Crystal & Symmetry & Functional & Volume [Å³ per atom] \\
\hline
CdGa2S3Se & P1 & PBEsol & 23.0 \\